First-principles data

| formula | symmetry | case | theory | remark | surface formation energy [J/m²] | experimental value |
|---|---|---|---|---|---|---|
| Ga₃AsSb₂(100) | #119 | d_slab = 6.3 Å | DFT (PBEsol) | - | 0.61 | - |
| hcp Ir | P63/mmc | (0001) surface, 11.1 Å film | vdW-DF-C09 | doubtful: it includes the strain energy of another functional's geometry | 3.10 | - |
| Ta3Ga2 | P4/mbm | (100) surface, 3.4 Å film | DFT (PBEsol) | - | 2.74 | - |
| C54 titanium disilicide(010) | - | d_slab = 6.1 Å | PET-OMat-S (machine-learned potential) | - | 1.83 | - |
| SnGeSb₂Se₂Te₃(010) | #8 | d_slab = 8.9 Å | rSCAN | doubtful: it includes the strain energy of another functional's geometry | 0.20 | - |
| InGa₂ScN₄ (indium gallium scandium nitride) | #156 | (112̄0)-oriented surface, d_slab = 8.4 Å | r²SCAN+SOC | doubtful: it includes the strain energy of another functional's geometry | 1.45 | - |
| HfTiO₄ (hafnium titanate) | #4 | (001)-oriented surface, d_slab = 10.2 Å | SevenNet-l3i5+D3(BJ) (machine-learned potential) | - | 2.71 | - |
| Mn₃Ge (manganese germanide) | #221 | (111)-oriented surface, d_slab = 8.3 Å | WC | doubtful: it includes the strain energy of another functional's geometry | 2.10 | - |
| Ca₂SnGe (calcium tin germanide) | #38 | (010)-oriented surface, d_slab = 7.1 Å | optB88-vdW | doubtful: it includes the strain energy of another functional's geometry | 1.05 | - |
| TlSe-type thallium indium ditelluride(101) | - | d_slab = 8.1 Å | PW91 | doubtful: it includes the strain energy of another functional's geometry | 0.38 | - |
| Sc₂InN₃ (scandium indium nitride) | #71 | (010)-oriented surface, d_slab = 6.8 Å | DFT (PBEsol) | - | 1.12 | - |
| intermetallic KRbAu₂(110) | #225 | d_slab = 14.5 Å | DFT (PBE) | - | 0.16 | - |
| SnO2 | P3221 | (0001) surface, 8.3 Å film | MACE-MPA-0 (machine-learned potential) | - | 0.30 | - |
| pyrite-type NiS2 | Pa-3 | (110) surface, 7.8 Å film | revPBE | doubtful: it includes the strain energy of another functional's geometry | 0.30 | - |
| CsCl | Pm-3m | (110) surface, 11.2 Å film | PBE+D4 | - | 0.23 | - |
| PdP2 | C2/c | (001) surface, 5.0 Å film | DFT (PBEsol) | - | 1.53 | - |
| rock-salt magnesium telluride(001) | - | d_slab = 11.9 Å | TPSS | doubtful: it includes the strain energy of another functional's geometry | 0.25 | - |
| Ta₂O₅ (tantalum pentoxide) | #65 | (010)-oriented surface, d_slab = 6.5 Å | DFT-LDA | - | 0.94 | - |
| InScO₃ (indium scandium oxide) | #161 | (112̄0)-oriented surface, d_slab = 10.9 Å | r2SCAN meta-GGA | - | 1.56 | - |
| Ga2AlSb3 | P3m1 | (11-20) surface, 8.8 Å film | DFT (PBE) | - | 0.47 | - |
| SrCaTi₂O₆ (strontium calcium titanium oxide) | #121 | (100)-oriented surface, d_slab = 10.8 Å | DFT (PBE) | doubtful: it includes the strain energy of another functional's geometry | 0.87 | - |
| Sc₂GaN₃ (scandium gallium nitride) | #164 | (101̄0)-oriented surface, d_slab = 5.4 Å | DFT (PBEsol) | - | 2.14 | - |
| NiSi (nickel monosilicide) | #59 | (010)-oriented surface, d_slab = 16.4 Å | MACE-MPA-0 (machine-learned potential) | doubtful | 1.66 | - |
| Cd₃Hg₂Te₅ (cadmium mercury telluride) | #119 | (100)-oriented surface, d_slab = 6.9 Å | PBE+D4 | doubtful: it includes the strain energy of another functional's geometry | 0.34 | - |
| PbCl2-type calcium fluoride(010) | - | d_slab = 7.1 Å | PET-MAD-S 1.6 (machine-learned potential) | - | 0.71 | CaF2 (phase not stated): surface energy = 0.45 J/m² (78 K) |
| SrCu2Ga | R-3m | (11-20) surface, 4.2 Å film | PBE+D4 | doubtful: it includes the strain energy of another functional's geometry | 1.08 | - |
| wurtzite boron phosphide(112̄0) | - | d_slab = 8.0 Å | LAK | doubtful: it includes the strain energy of another functional's geometry | 1.72 | - |
| intermetallic MnFe₅(100) | #10 | d_slab = 9.6 Å | MEAM (force field) | - | 2.32 | - |
| silver subfluoride (Ag₂F) | #164 | (112̄0)-oriented surface, d_slab = 6.1 Å | DFT (PBE) | - | 0.59 | - |
| ZrTa2C3 | I4/mmm | (001) surface, 13.5 Å film | MACE-MPA-0 (machine-learned potential) | - | 2.09 | - |
| In | I4/mmm | (100) surface, 10.1 Å film | DFT-LDA | doubtful: it includes the strain energy of another functional's geometry | 0.51 | In (I4/mmm): mean surface energy = 0.674 J/m² (high temperature, near melting point) |
| KNaI₂ (potassium sodium iodide) | #166 | (112̄0)-oriented surface, d_slab = 4.7 Å | PET-MAD-S 1.6 (machine-learned potential) | - | 0.18 | - |